First-principles data

compound & case & method & remark & ¹¹⁵In nuclear quadrupole coupling constant (C_Q) [MHz] \\
\hline
reduced-density amorphous InGaZnO$_4$ (ρ = 5.24 g cm⁻³) & In atom (bonded to 5 O; 3.30 Å from the defect) at interstitial H (charge -1; as H on metal; nearest metals In at 1.8 Å, In at 2.8 Å, Ga at 3.0 Å, Zn at 3.2 Å and In at 3.3 Å) & HSE06 on r²SCAN geometries & such values missed their lab check, which had only other elements; a learned potential made the glass; usually not the lowest form at this charge; includes a lasting rearrangement of the glass & -153 \\